Within r²SCAN, a Ga atom (neighbours O at 1.79, 1.83 and 1.83 Å; H at 1.76 Å; nearest metal Ga at 3.16 Å; 1.76 Å from the defect) at an O vacancy holding one H (charge +1; as H on metal; the missing O was bonded to 3 Ga; nearest metals Ga at 1.8 Å, Ga at 2.0 Å, Ga at 2.5 Å, Ga at 3.4 Å and In at 3.6 Å) in amorphous In-Ga-Zn oxide (In:Ga:Zn = 1:4:1) (remark: such values missed their lab check; a learned potential made the glass) is found to have a ⁷¹Ga quadrupole coupling C_Q (eQV_zz/h) of 22.5 MHz and an EFG asymmetry parameter η of 0.40.
Within ωB97M-V/SMD//B3LYP-D4, the first TS of Si-N bond scission by the HF2⁻ ion in aqueous solution (Si(OH)3-NHSiH3 cluster model of silicon nitride) (2 further explicit waters, etchant at 1 mol/L, associative path; at this point: Si-F forms) is found to have a Si-N Wiberg bond order (bond to the leaving group) of 0.77, an IAO partial charge of the central Si of 1.87 e, an IAO atomic charge on the departing N atom of -1.20 e and a Si-F Wiberg bond order (forming bond) of 0.19.
RuO4 on clean Si0.5Ge0.5(100)-p(2×2) with buckled dimers (undissociated, 0.82 molecules/nm²) was studied in r2SCAN+rVV10 (remark: not fully relaxed; partly dissociated, with a bond stretched by over 18%; the gap nearly closes, so it's sensitive to the cell and method; one random arrangement of the alloy; at best metastable, as a reacted form is lower in r2SCAN+rVV10), where its E_def,surf equals 1.27 eV, its deformation energy of the adsorbate equals 8.19 eV, its interaction energy (E_int) of the distorted fragments, adsorbate and surface equals -15.58 eV, its ΔEc,nl on adsorption (nonlocal dispersion term) equals -0.34 eV, its adsorption-induced change in zero-point energy equals 0.01 eV and its harmonic wavenumber of the highest-frequency adsorbate mode equals 866 cm⁻¹.
The band of the symmetric Si-H stretch of SiH2 bonded to two O (one mode per cell) at the reacting site after the step O-SiH3* + H2O → O-SiH2(OH)* + H2 (earlier: SiH3(NiPr2) binds at O-H and loses NiPr2 as HNiPr2) on amorphous InGaZnO4 with 6.9 OH per nm² (1.2 nm² cell) was studied in GGA-PBEsol (remark: such values missed their lab check in r2SCAN+rVV10; one small patch, and a learned potential made the glass; the product may have lower forms), where its ν̃_harm equals 2077 cm⁻¹.
Within r²SCAN, Tc on In's site in bixbyite In2O3 [Ia-3] (on the In site with 6 O neighbours at a mean 2.19 Å, net spin 2 μB at charge +2 and 3 μB at charge +1, in a metastable form at charge +1) (remark: such values missed their lab check) is found to have a lattice relaxation energy in charge state +2, starting from the relaxed structure of charge state +1 of 0.90 eV, a Huang–Rhys factor in charge state +2, starting from the geometry of charge state +1 of 21, an accepting-mode phonon energy ħΩ for charge state +2, along the +2/+1 configuration coordinate of 37 meV and an accepting-mode phonon energy ħΩ for charge state +1, along the +2/+1 configuration coordinate of 37 meV.
Within r²SCAN, Au migration by the vacancy mechanism in VN [P-6m2] (on N's site, paired with a vacancy of N) is found to have a Bader charge on Au at the saddle point of -0.53 e, a local magnetic moment on Au in the transition state of 0.01 μB, a saddle-point relaxation volume of 19.9 Å^3, a d_min(Au-N) at the TS of 2.20 angstrom and a d_min(Au-V) at the TS of 2.20 angstrom.
The band of the symmetric N-C stretch of CH3 bonded to N (the lower in wavenumber of 2 such; one mode per cell) at the reacting site after the step SiMe2(NMe2)2 → SiMe2(NMe2)* + NMe2* on (-111)-oriented monoclinic HfO2 with a bare surface (1.3 nm² surface cell) was studied in r2SCAN+rVV10 (remark: such values missed their lab check in r2SCAN+rVV10; the product may have lower forms), where its ν̃_harm equals 943 cm⁻¹ and its harmonic vibrational frequency upon H-to-D isotopic substitution equals 823 cm⁻¹.
Within HSE, the N_{O}-N_{O} associate in monoclinic ZrO2 [P2_1/c, monoclinic] (charge +3, spin 1/2, on the O site with 3 Zr at a mean 2.09 Å and the O site with 3 Zr at a mean 2.09 Å, about C1 symmetry, nucleus: O with 4 Zr at 2.10 to 2.39 Å, 2.72 Å from the atom with the most spin) is found to have a ¹⁷O principal hyperfine coupling constant (smallest in magnitude) of -2.11 MHz, a ¹⁷O A-tensor eigenvalue of intermediate magnitude of -2.12 MHz, a ¹⁷O A-tensor eigenvalue of largest magnitude of -6.40 MHz and a core correction A1c to the ¹⁷O Fermi-contact hyperfine coupling of 0.92 MHz.
An N atom (in C8H24N4Ta; bonded to 2 C and Ta; one of 4 alike) of the adsorbed product of the step Ta(NMe2)5 → Ta(NMe2)4* + NMe2* on pristine copper (111) substrate (surface coverage 1.14 nm⁻²) was studied in r2SCAN on r2SCAN+rVV10 geometries (remark: the product may have lower forms), where its net Bader charge of the nitrogen atom in the ground state equals -1.29 e and its spread of the N 1s initial-state shifts across like atoms (highest minus lowest) equals 0.14 eV.
acac release from surface-bound Al(C2H5)2(acac) on Al-terminated NiAl(100), with both fragments remaining adsorbed (acac: acetylacetonate) was studied in harmonic transition-state theory on r2SCAN+rVV10//rev-vdW-DF2 (remark: the same calculation in rev-vdW-DF2 missed its lab check on barriers; only an estimate, as no saddle converged), where its log10 of the forward rate coefficient in s⁻¹ at 200 °C equals 1.7, its log10 of the forward rate coefficient in s⁻¹ at 300 °C equals 3.9, its log10 of the forward rate coefficient in s⁻¹ at 400 °C equals 5.5, its log10 kb (s⁻¹ per site, unit coverages) at 300 °C equals 5.9 and its log10 of the fraction of gas-phase collisions with the surface that lead to reaction at 300 °C equals 0.0.
Within PBEsol at r2SCAN's lattice, the Ga_{Si}-Cl_{C} associate in 4H-SiC [P6_3mc, hexagonal] (4H polytype, charge -1, C1 but nearly Cs symmetry, atom: the defect's Cl, with 3 Si and 1 Ga as neighbours) is found to have an ωE (stiffest axis, all other atoms clamped) of 306 cm⁻¹.
Within r2SCAN ΔSCF on r2SCAN+rVV10 geometries, a C atom (in C2H5Zn; bonded to 2 H, C and Zn) of reacted ZnEt2 (split into C2H5Zn (on Ta) and C2H5 (on Ta)) on bare Ta(110) (coverage 0.81 per nm²) (remark: its lab check passed, but had no case like this; other products may be lower; a charge-transfer final state, so the main line may lie higher) is found to have a C 1s core-level binding energy (CLBE, Fermi-level reference, aligned to one measured peak) of 283.06 eV.
The S_{O}-Li_{Ga} associate in monoclinic Ga2O3 (energetically preferred configuration in each charge state) was studied in r²SCAN (remark: not checked against measurements), where its minimum principal component of the elastic dipole tensor, charge state +2, Fermi level at the valence band maximum (positive for expansion) equals 5.1 eV, its intermediate principal double-force moment of the defect (elastic dipole, positive = expansive), charge +2, Fermi level at the top of the valence band equals 13.5 eV and its largest principal value of the elastic dipole tensor in charge state +2 with the Fermi level at the VBM (positive for lattice expansion) equals 27.5 eV.
Co_{i} in α-quartz GeO2 [P3_121, trigonal] (most stable configuration on the diffusion path) was studied in r²SCAN (remark: a rival form or path lies close; not checked against measurements), where its charge-state +2 relaxation volume, Fermi level pinned to the valence band edge equals 7.5 Å^3 and its Ω_rel for q = +2 with EF at the conduction-band minimum equals 20.9 Å^3.
Within r2SCAN+rVV10, the etch step (*Si)3Si(CH3) + HCl(g) → (*Si)3SiCl + CH4(g) (HCl replacing CH3) on silicon (111) with a full monolayer of CH3, one on each top-layer atom (cell area 1.15 nm²) is found to have a ZPE(TS) − ZPE(adsorbed reactant) of 0.05 eV, a zero-point correction to the barrier measured from the separated reactants of 0.07 eV, a ΔZPE_ads (before reaction) of 0.03 eV and a ZPE contribution to the overall reaction energy (reactants and products both separated) of 0.07 eV.
An O atom (bonded to 1 Ga and 3 Zn; 3.43 Å from the defect) at interstitial H (charge +1; as a hydroxyl; nearest metals Zn at 2.3 Å, Zn at 2.5 Å, Ga at 2.6 Å, Zn at 2.8 Å and Zn at 2.9 Å) in amorphous gallium-zinc oxide (1:2 Ga:Zn) was studied in r²SCAN (remark: such values missed their lab check; a learned potential made the glass), where its ¹⁷O quadrupolar coupling constant C_Q equals -4.01 MHz and its EFG asymmetry parameter η equals 0.52.
Within optB88-vdW//rev-vdW-DF2, adsorbed SiH2I2 on Si-terminated TaSi2(10-12) carrying 15.7 pre-adsorbed F per nm² (supercell area of 1.53 nm²) (remark: the same calculation in rev-vdW-DF2 missed its lab check on clean surfaces; the surface itself rearranges; it may split as it lands; the layer has a lower arrangement that the search missed; the search may have missed a lower arrangement of the layer; may include a further rebuilding of the surface) is found to have an adsorption energy (negative values indicate binding) of -0.71 eV.
an MFM capacitor at 0 V (ferroelectric: Pca21 Hf0.5Zr0.5O2 (111), both electrodes: Ir (111)) (6 cation planes thick, ordered alloy, fcc Ir strained to fit the film, abrupt single-domain model, polarization counted from cubic fluorite, with 1/2 F added for each outermost cation at its top interface, polarized away from the top interface) was studied in r2SCAN+rVV10 (remark: not checked against measurements; includes any change in the interface's reconstruction), where its energy change from the stoichiometric interface (relative to F2 at 0 K, uncorrected) equals -2.74 eV per F added.
Hf0.5Zr0.5O2 with the monoclinic P21/c structure and dual cation substitution by Ca (3.12%) and Ta (6.25%) (fully relaxed Zr15Hf14Ta2CaO64 supercell, one special quasi-random structure) was studied in r2SCAN+rVV10, where its mean static k value at fixed strain equals 19.0, its smallest principal value of εr^S (static) equals 15.3, its intermediate principal static dielectric constant at constant strain equals 19.9 and its highest principal component of the static clamped-strain permittivity equals 21.7.
diffusion of the Co vacancy along the Σ11 (113)[1-10] symmetric tilt grain boundary in fluorite CoSi2 was studied in GGA-PBEsol (remark: not checked against measurements; may depend on the cell's width), where its migration energy barrier in the [33-2] direction equals 3.33 eV, its excess migration barrier over bulk for the easiest direction equals -0.55 eV and its migration barrier in the easiest direction minus the bulk's, plus the segregation energy equals -2.07 eV.
Within RPBE//rev-vdW-DF2, the reaction CHC* → C2* + H* on Al-terminated D023-ZrAl3(110) (remark: not checked against measurements) is found to have a ΔEr (each adsorbed species calculated separately) of 0.36 eV.
P solute at the Σ7(0001) twist GB in hcp Ru (solute in place of Ru, solute density per area 0.75 nm⁻²) was studied in PBEsol + Landauer transport (remark: the same calculation in r2SCAN missed its lab check on pure metals' clean boundaries; may not be converged), where its additional specific resistance due to the solute equals 0.006 fΩ m², its resistance-area product equals 0.631 fΩ m², its average reflection probability R equals 51.4 % and its areal Landauer conductance equals 0.8144 ×10¹⁵ S/m².
the reaction SiH2Cl2* → SiHCl2* + H* on Si-terminated NbSi2(10-12) precovered with 7.8 CH3 per nm² (supercell area of 1.53 nm²) was studied in harmonic transition-state theory on rev-vdW-DF2 (remark: this method missed its lab check on clean surfaces' barriers; the surface itself rearranges; it may split as it lands; the layer rearranges into a higher form than its reference, and a lower one may exist; may include a further rebuilding of the surface; the barrier may be far too high, as the top wasn't joined to the reactant; no saddle, as the path falls straight to the products), where its log10 of the forward rate coefficient in s⁻¹ at 200 °C equals 3.8, its log10 of the forward rate coefficient in s⁻¹ at 300 °C equals 5.0 and its log10 of the forward rate coefficient in s⁻¹ at 400 °C equals 5.8.
Within rev-vdW-DF2, Al(N(CH3)2)3Cl adsorbed on Al/Cu-terminated η2-CuAl(001) (axes b < c < a) (remark: this method missed its lab check) is found to have a formation energy E_f with respect to solid aluminum and gaseous CH4, NH3, HCl and H2 of -0.08 eV.
The recoil ejection of F from the surface of fluorinated α-Al2O3(0001), with 15.3 bridging F per nm² (kick 25° from the outward normal at a random open azimuth to the F atom, which has 2 F-Al bonds to the surface and is outermost, 1.37 nm² cell at 0 K) was studied in r2SCAN molecular dynamics (remark: not checked against measurements; from the kinematics of one elastic head-on hit from behind, so not a sputtering threshold), where its minimum incident He ion energy to reach the recoil threshold equals 16.1 eV, its minimum incident Ne ion energy to reach the recoil threshold equals 9.28 eV, its minimum incident Ar ion energy to reach the recoil threshold equals 10.6 eV, its minimum incident Kr ion energy to reach the recoil threshold equals 15.4 eV, its minimum incident Xe ion energy to reach the recoil threshold equals 21.0 eV and its min. e-beam energy for threshold recoil equals 74.8 keV.
Beryllium diffusion via vacancies in TiRu [Pm-3m, cubic] (Ru-site substitutional–vacancy pair, vacancy also on the Ru site) was studied in r²SCAN (remark: not checked against measurements; a structure wasn't relaxed in its final electronic state), where its solute–vacancy binding energy (positive = attractive) equals 0.01 eV.
an intermediate of the gas-phase ligand exchange Mo((CH3)3CN)2(N(CH3)2)2 + AlH3 → MoH((CH3)3CN)2(N(CH3)2) + AlH2(N(CH3)2) (total spin 0, having both the existing and the new bonds) was studied in PBE0-D3(BJ)//ωB97X-D3(BJ) (remark: not checked against measurements), where its relative enthalpy at 298 K (vs. separated reactants) equals -148.6 kJ/mol.
Ni_6/β-Si3N4(10-10) with surface NH2 and NH densities of 4.5 and 4.5 nm⁻², respectively (lowest-energy geometry found, no chemical reaction with the support) was studied in HSE06+D3(BJ)//r2SCAN+rVV10 (remark: the same calculation in r2SCAN+rVV10 missed its lab check; may include a change of the surface itself; an atom lies within the surface; the program warned about an electronic state), where its −E_form per atom of the adsorbed cluster, relative to isolated adatoms (positive = stable) equals 1.25 eV.
The reaction Zr* + F* + H2O(g) → Zr(OH)* + HF(g) at a top Zr atom (originally bonded to 6 F; already out on the surface, 6.4 Å from its lattice site) on fluorinated monoclinic ZrO2(-111) surface at a F coverage of 18.0 nm⁻² (rebuilt surface, 1.33 nm² simulation cell) was studied in RPBE//r2SCAN+rVV10 (remark: not checked against measurements; includes a rearrangement of the surface; the surface has many rebuilt forms, and lower ones may exist; the surface is metastable, as it has a lower form), where its reaction energy of the ligand's uptake equals 2.36 eV.
The Sn_{C}-O_{C} associate in diamond (C) (charge +1, spin 1/2, about Cs symmetry, nucleus: C with 4 C at 1.53 to 1.54 Å, 3.7 Å from the atom with the most spin, mean of 2 alike) was studied in PBEsol on HSE06 geometries, where its isotropic HFCC for ¹³C equals 11.0 MHz, its b(¹³C) (where A∥ = a + 2b) equals 1.57 MHz and its ∫(ρ↑ − ρ↓) dV over the atom's Voronoi cell equals 0.011 electrons.
Within vdW-DF2, Mo(CO)6 adsorbed on bare Ti(0001) (coverage 0.84 per nm², intact) (remark: the same calculation in r2SCAN+rVV10 missed its lab check; at best metastable, as a reacted form is lower in r2SCAN+rVV10) is found to have an E_ads (negative for stable adsorption) of -8.13 eV.
gaseous LaBr2(NH2) (name: amidodibromolanthanum) was studied in G0W0@ωB97X-D3(BJ)//ωB97X-D3(BJ) (remark: not checked against measurements), where its binding energy of occupied level 1, counted from the highest, with levels of like energy grouped equals 9.8 eV, its binding energy of occupied level 2, counted from the highest, with levels of like energy grouped equals 10.3 eV, its binding energy of occupied level 3, counted from the highest, with levels of like energy grouped equals 10.5 eV, its binding energy of occupied level 4, counted from the highest, with levels of like energy grouped equals 10.7 eV, its binding energy of occupied level 5, counted from the highest, with levels of like energy grouped equals 11.2 eV and its binding energy of occupied level 6, counted from the highest, with levels of like energy grouped equals 12.4 eV.